DFT results

According to DFT (r2SCAN), ScCd2CuTe4 (C2) has an E − E(I-42m ordering) of -2.047 meV atom⁻¹.

According to hybrid DFT (HSE06), InAu3Sb2 (Cmcm) (under uniaxial strain of -1% in the [100] direction) has an electronic DOS in a window of about ±0.4 eV centered on the Fermi energy of 0.315 states/eV per atom.

At the r2SCAN+SOC level, AuCu3-type Pt3Pu shows a maximum on-site orbital magnetic moment (absolute value) of 1.557 Bohr magnetons.

At the DFT (r2SCAN) level, AgMn2Hf3 (P4/mmm) (10 GPa) shows a relative volume change of -5.858 %.